Simulation summary

Q: What does DFT-PBEsol give for ordered Ba₀.₂₅Sr₀.₅Ca₀.₂₅Se [P2/m] (uniaxially strained by -1% along [100])?
A: The frequency of the lowest Γ-point optical mode (negative values denote imaginary frequencies) is 61.80 cm^-1.

Q: What does HISS give for Ga₄HgAs₄Te [R3m]?
A: The computed band gap Eg is 0.4 eV.

Task: estimate the PET-OMat-S (machine-learned potential) result for the hafnium silicide Hf₂Si [P6₃/mmc].
Answer: formation energy per atom -0.4 eV/atom
Experiment gives Hf2Si (I4/mcm) a formation enthalpy of -190 kJ/mol (298 K).

Q: What does MS1 give for ordered Ga₀.₈Al₀.₂As₀.₆Sb₀.₄ [R3m]?
A: The formation energy per atom is -0.3 eV/atom.

Q: What does DFT-PBEsol give for Sc2Cu2S2TeSe [Cm]?
A: The volume per atom is 20 Å³ per atom.

Task: estimate the DFT (LDA) result for α-GaCuO₂.
Answer: low-frequency dielectric constant 10

Q: What does DFT-PBEsol give for the titanium silicide Ti₂Si [I4/mcm]?
A: The frequency of the lowest Γ-point optical mode (negative values denote imaginary frequencies) is 160.2 cm^-1.

Q: What does HSE06+BSE give for MgI2 [I-42d]?
A: The n(589 nm) with excitonic effects is 2.130.

Q: What does DFT-PBEsol give for intermetallic Ti₃Pd₅ [P4/mmm] ((001) in-plane biaxial strain of +1.5%)?
A: The frequency of the lowest Γ-point optical mode (negative values denote imaginary frequencies) is 60.16 cm^-1.

Q: What does MACE-MPA-0 (machine-learned potential) give for Ir2Te [P63/mmc] (remark: doubtful: it relaxed to a cell whose proportions differ from the given one's by over 8%)?
A: The K0 is 150 GPa.

Task: estimate the HISS result for intermetallic RhAl₃ [C2/c].
Answer: computed band gap Eg 0.0 eV

Task: estimate the DFT-r2SCAN result for TiHf [P4/mmm].
Answer: electronic density of states near the Fermi level (within about 0.2 eV) 1.879 states/eV per atom and ⟨vF⟩ 3.134 10⁵ m/s